First-principles data

compound, space group, system, theory, remark, result
Ag2 Ge3, P6₃/mmc, -, HSEsol, doubtful: it relaxed to a cell whose proportions differ from the given one's by over 8%, density of states within about 0.2 eV of the Fermi level 0.401 states/eV per atom
hR3-CaSi₂, -, -, PBEsol, -, density of states within about 0.2 eV of the Fermi level 0.286 states/eV per atom; mean Fermi velocity 4.051 10⁵ m/s; shear modulus (Hill average) 48.02 GPa; Young's modulus (Hill average) 115.7 GPa; elastic constant C11 134.2 GPa; elastic constant C12 41.00 GPa
TiPt8, I4/mmm, +1% uniaxial strain along [001], MS1, -, density of states within about 0.2 eV of the Fermi level 0.908 states/eV per atom
Cr2Ni3Ir3, Fmmm, -, PBEsol, -, density of states within about 0.2 eV of the Fermi level 1.069 states/eV per atom; spin polarisation near the Fermi level 42.95 %; shear modulus (Hill average) 158.2 GPa; Young's modulus (Hill average) 400.1 GPa; largest spin moment on one atom 1.668 μB; Poisson's ratio (Hill average) 0.265
Ge2 In1 La6, P-62m, -, PBEsol, -, density of states within about 0.2 eV of the Fermi level 1.068 states/eV per atom; shear modulus (Hill average) 17.69 GPa; Young's modulus (Hill average) 47.66 GPa; elastic constant C11 75.89 GPa; elastic constant C12 44.20 GPa; elastic constant C13 41.27 GPa
Mo5 Ta2 V1, I4/mmm, -, WC, -, density of states within about 0.2 eV of the Fermi level 0.544 states/eV per atom
TaNbWMo, F-43m, -, LDA, -, density of states within about 0.2 eV of the Fermi level 0.566 states/eV per atom; mean Fermi velocity 8.316 10⁵ m/s
Co2 Mo1 Ru3, P-6m2, -, r2SCAN, -, density of states within about 0.2 eV of the Fermi level 0.977 states/eV per atom; spin polarisation near the Fermi level -2.21 %; largest spin moment on one atom 1.819 μB